Calculations on the cadmium tin telluride CdSn₄Te₅ (space group I4, no. 79) with vdW-DF yield an E_form of -0.32 eV/atom.
With r²SCAN, we obtain for the strontium palladium copper germanide SrPdCuGe₂ (space group I4̄m2, no. 119) an E_form of -0.56 eV/atom.
Calculations on RbLi2As (space group R-3m) with PBEsol+D3(BJ) yield an E_form of -0.59 eV/atom.
Calculations on TaNiTi₂ intermetallic (space group P4/mmm, no. 123) with HSE yield an E_form of -0.16 eV/atom.